Simulation summary

Meep, on r2SCAN run on LaMg5Ir2 in Immm finished: photomask dense-line image contrast = 94.1 %, best focus (BF) difference between two pitches on the photomask = 13.4 nm
Meep, on r2SCAN run on NiRhGe4 in P4/mmm finished: photomask dense-line image contrast = 91.2 %, best focus (BF) difference between two pitches on the photomask = 11.8 nm
Meep, on r2SCAN run on In3AsS2 in Immm finished: photomask dense-line image contrast = 92.8 %, best focus (BF) difference between two pitches on the photomask = 11.8 nm
Meep, on r2SCAN run on CaCu4In in F-43m finished: photomask dense-line image contrast = 93.1 %, best focus (BF) difference between two pitches on the photomask = 12.5 nm
Meep, on r2SCAN run on Ni2ZnSi2 in P-3m1 finished: photomask dense-line image contrast = 92.8 %, best focus (BF) difference between two pitches on the photomask = 7.1 nm
Meep, on r2SCAN run on RhIrIn2 in Fm-3m finished: photomask dense-line image contrast = 98.4 %, best focus (BF) difference between two pitches on the photomask = 6.3 nm
Meep, on r2SCAN run on ZrMnIr in Imma finished: photomask dense-line image contrast = 92.1 %, best focus (BF) difference between two pitches on the photomask = 11.2 nm
Meep, on r2SCAN run on Ca4Ni3In16 in P4/mmm finished: photomask dense-line image contrast = 92.9 %, best focus (BF) difference between two pitches on the photomask = 17.1 nm
Meep, on r2SCAN run on LuMoC2 in Pnma finished: photomask dense-line image contrast = 97.0 %, best focus (BF) difference between two pitches on the photomask = 5.7 nm
Meep, on r2SCAN run on Mn2CoAl in F-43m finished: photomask dense-line image contrast = 95.9 %, best focus (BF) difference between two pitches on the photomask = 6.2 nm
Meep, on r2SCAN run on YHf5N6 in C2/m finished: photomask dense-line image contrast = 99.9 %, best focus (BF) difference between two pitches on the photomask = 11.1 nm
Meep, on r2SCAN run on Mn5B6 in Cmmm finished: photomask dense-line image contrast = 97.2 %, best focus (BF) difference between two pitches on the photomask = 5.9 nm